Formula; System; Functional; Minimum Cl-Mo distance between adsorbate Cl and surface Mo [Å]
Cl(ads) on bare Mo(110), atomic adsorption; coverage 0.89 per nm²; rev-vdW-DF2; 2.49